{"compound": "TiNi3", "space_group": "Pm-3m", "system": "on the lattice of TiIr3", "method": "r2SCAN", "theoretical band gap [eV]": 0.00}
{"compound": "rhombohedral Ga6AlN7", "space_group": "R3m", "method": "PET-MAD-S 1.6 (machine-learned potential)", "remark": "without LO-TO splitting", "top optical phonon [cm-1]": 779}
{"compound": "rhombohedral PbB2HfO6", "space_group": "R-3", "method": "MACE-MPA-0 (machine-learned potential)", "remark": "without LO-TO splitting", "top optical phonon [cm-1]": 1166}
{"compound": "hexagonal W2N", "space_group": "P63/mmc", "system": "biaxially strained by +1.5% in the (10-10) plane", "method": "r2SCAN+SOC", "volume [Å³/atom]": 12.3}
{"compound": "HfRuI6", "space_group": "P-31m", "system": "+1.5% biaxial strain in the (0001) plane, other dimensions held", "method": "PET-MAD-S 1.6+D3(BJ) (machine-learned potential)", "energy relative to the unstrained cell [meV/atom]": 1.527, "mean in-plane stress, positive in tension [GPa]": 0.438}
{"compound": "cubic Li2CdSn", "space_group": "F-43m", "method": "HSE06", "Poisson's ratio (Hill average)": 0.247}
{"compound": "ScSn2TaO6", "space_group": "Amm2", "method": "LDA", "mean electron mass [m_e]": 0.36}
{"compound": "hexagonal Y2CN2O2", "space_group": "P63/mmc", "method": "r2SCAN", "volume [Å³/atom]": 13.9}
{"compound": "orthorhombic InGa3Al2Sb6", "space_group": "C222", "method": "r2SCAN", "remark": "doubtful", "mean electron mass [m_e]": 0.13}
{"compound": "tetragonal BaRh2P2", "space_group": "I4/mmm", "method": "r2SCAN", "lowest optical phonon at the zone centre (negative if imaginary) [cm⁻¹]": 80.06}
{"compound": "tetragonal Ge2Si", "space_group": "I41/amd", "method": "PBEsol on HSE06 bands with spin–orbit coupling", "remark": "doubtful", "electron mobility at 300 K (mean over directions) [cm²/(V s)]": 955.2, "electron mobility at 300 K (in the basal plane) [cm²/(V s)]": 1260, "electron mobility at 300 K (in the strained plane, on average) [cm²/(V s)]": 803.0, "electron mobility at 300 K (normal to the strained plane) [cm²/(V s)]": 1260}
{"compound": "tetragonal MgGa2Se4", "space_group": "P-42m", "method": "HSE06", "lowest optical phonon at the zone centre (negative if imaginary) [cm⁻¹]": 82.01}
{"compound": "orthorhombic Al3PAs2", "space_group": "Imm2", "method": "mBJ", "theoretical smallest direct gap [eV]": 2.315}
{"compound": "triclinic ZnGaAlSeTe3", "space_group": "P1", "system": "in the ZnInAlSeTe3 lattice", "method": "PBEsol", "remark": "without LO-TO splitting", "top optical phonon [cm-1]": 323}
{"compound": "tetragonal MgSc2Pd3", "space_group": "P4/mmm", "method": "PET-OMat-S (machine-learned potential)", "elastic constant C44 [GPa]": 45.80, "Poisson's ratio (Hill average)": 0.351, "longitudinal speed of sound in a polycrystal [km/s]": 4.563, "transverse speed of sound in a polycrystal [km/s]": 2.185, "elastic Debye temperature [K]": 281.1}
{"compound": "monoclinic Ta2NbCN2", "space_group": "Pm", "method": "HSE06", "volume [Å³/atom]": 11.5}